With r²SCAN molecular dynamics, we obtain for the recoil ejection of CuCl from the surface of initially adsorbate-free Cu(111) slab with Cl added at an areal density of 1.5 nm⁻² (kick along the outward normal to the group CuCl as a whole with ligands that it shared with its neighbours, which has 9 Cu-Cu and 2 Cl-Cu bonds to the surface and whose Cu lies 1.84 Å below the highest atom, 0.66 nm² cell at 0 K, one trajectory after a recoil of 4.85 eV) a normal component of the CuCl kinetic energy after 16.97 fs of 4.27 eV, a normal component of the CuCl kinetic energy after 35.24 fs of 3.47 eV, a normal component of the CuCl kinetic energy after 57.7 fs of 2.60 eV, a normal component of the CuCl kinetic energy after 81.33 fs of 1.84 eV, a normal component of the CuCl kinetic energy after 110.09 fs of 1.16 eV and a normal component of the CuCl kinetic energy after 150.28 fs of 0.64 eV.